In<sub>6</sub>GaSb<sub>7</sub> in P1, neutral Li interstitial, supercell size: 28 atoms, reference: pure elements | hybrid DFT (HSE06) (remark: doubtful: it includes the strain energy of another functional's geometry) | defect formation enthalpy ΔH<sub>f</sub> 0.05 eV
ordered Nb<sub>2</sub>CSi<sub>0.5</sub>Sn<sub>0.5</sub> in P-6m2, neutral antisite Nb on the Si sublattice, supercell size: 32 atoms, reference: pure elements | MS-B86bl (remark: doubtful: it includes the strain energy of another functional's geometry) | defect formation enthalpy ΔH<sub>f</sub> 2.72 eV
Y<sub>6</sub>RuIn<sub>2</sub> in P-62m, neutral antisite In on the Ru sublattice, supercell size: 54 atoms, reference: pure elements | vdW-DF3-opt1 (remark: doubtful: it includes the strain energy of another functional's geometry) | defect formation enthalpy ΔH<sub>f</sub> 0.00 eV
GaAl4N5 in Cm, neutral F interstitial, 50-atom cell, from the pure elements | SevenNet-l3i5 (machine-learned potential) | defect formation enthalpy ΔH<sub>f</sub> 0.38 eV
Sc5Bi4Te in I4/m, neutral O interstitial, 30-atom cell, from the pure elements | SevenNet-l3i5 (machine-learned potential) | defect formation enthalpy ΔH<sub>f</sub> -3.38 eV
ordered HfZr<sub>0.5</sub>Ti<sub>0.5</sub>N in Amm2, neutral missing Hf atom, supercell size: 24 atoms, reference: pure elements | hybrid DFT (HSE06) (remark: doubtful: it includes the strain energy of another functional's geometry) | defect formation enthalpy ΔH<sub>f</sub> 4.02 eV
ordered FeGa<sub>0.5</sub>Al<sub>0.5</sub> in Fm-3m, neutral antisite Fe on the Al sublattice, supercell size: 32 atoms, reference: pure elements | DFT (PBEsol) | defect formation enthalpy ΔH<sub>f</sub> 0.59 eV
SrMg11Ni in C2/m, neutral Mg-on-Ni antisite, 52-atom cell, from the pure elements | DFT (PBEsol) | defect formation enthalpy ΔH<sub>f</sub> 0.06 eV
ZrMnGa<sub>5</sub> in P4/mmm, neutral missing Ga atom (12-fold site), supercell size: 28 atoms, reference: pure elements | DFT (r2SCAN) | defect formation enthalpy ΔH<sub>f</sub> 0.53 eV
Mo6MnTe6 in C2/m, neutral O interstitial, 26-atom cell, from the pure elements | rVV10 (remark: not the ground state) | defect formation enthalpy ΔH<sub>f</sub> -0.65 eV
Ti2Pd2InGa in P-6m2, neutral Ga vacancy, 36-atom cell, from the pure elements | DFT (r2SCAN) | defect formation enthalpy ΔH<sub>f</sub> 1.27 eV
ordered Hf<sub>0.5</sub>Ti<sub>2.5</sub>N<sub>2</sub> in P-1, neutral missing Ti atom (site 2 of 3), supercell size: 30 atoms, reference: pure elements | DFT (r2SCAN) | defect formation enthalpy ΔH<sub>f</sub> 3.05 eV